Calculated properties

Task: estimate the HSE06 hybrid DFT result for LuHfTaO3 (P-6).
Answer: computed Eg (direct) 0.68 eV

Q: What does HSE06 hybrid DFT give for TaCu2RbTe4 (Ama2, no. 40)?
A: The computed Eg (direct) is 1.79 eV.